First-principles data

At the r2SCAN meta-GGA level, thortveitite-type Mg2P2O7 shows a static k value of 8.3. As measured, Mg2P2O7 (α, P21/c) has a static permittivity of 6.1 (ceramic, microwave frequency).